When low-density amorphous InGaZnO₄ (5.53 g/cm³) with one O atom replaced by N (at an O site originally bonded to Ga at 1.81 Å, Ga at 1.90 Å, In at 2.14 Å, Fermi level at the conduction band minimum, against ½N2 and ½O2) is calculated with HSE06 (relaxed in HSE06) (remark: a learned potential made the glass; not checked against measurements, and a related check on crystals missed; one site in one model), the E_form, charge state +1 is 5.97 eV, the E_form, charge state 0 is 4.62 eV and the E_form, charge state -1 is 4.02 eV. When CH₃C(C)CHC(CH₃)CHO(ads) on Ru(0001) is calculated with r2SCAN+rVV10//rev-vdW-DF2 (remark: the same calculation in rev-vdW-DF2 missed its lab check), the formation energy E_f with respect to gaseous CH₄, H₂O and H₂ is 5.59 eV. We ran optB88-vdW//rev-vdW-DF2 on CH3CH2CH2CH2 adsorbed on Mo(110) (remark: the same calculation in rev-vdW-DF2 missed its lab check) and found that its energy of formation from CH₄(g) and H₂(g) is 1.49 eV.